YIn2GaN4 (P3m1) was studied in HSE06 hybrid DFT, where its computed band gap equals 1.6 eV.

Within HISS+SOC, tetragonal Na3H2At (I4/mmm) is found to have a computed band gap of 4.1 eV.

Within DD-r²SCANH, tetragonal ordered Hf0.5Zr0.5GeO4 (I-4m2) is found to have a computed band gap of 7.4 eV.

Cd3Hg2Se5 (R3m) (+1% biaxial strain in the (10-10) plane) was studied in HSE06 hybrid DFT, where its computed band gap equals 0.6 eV.

Within evGW0@r²SCAN, CdAlSbSe (R3m) (-3% biaxial strain in the (0001) plane) is found to have a computed band gap of 1.4 eV.

tetragonal Zr2Sn (I4/mcm) was studied in HISS, where its computed band gap equals 0.0 eV.

Within optB86b-vdW, orthorhombic RuAu (Fddd) is found to have a computed band gap of 0.0 eV.

Within DD-r²SCANH, orthorhombic CuCrO2 (Cmcm) (at a pressure of 3 GPa) is found to have a computed band gap of 2.9 eV. In experiments on CuCrO2 (R-3m) at ambient pressure, the band gap is 3.2 eV.